At the r2SCAN level, Sc$_4$Au$_2$ZnGa in R$\bar{3}$m shows a bulk modulus of 98 GPa.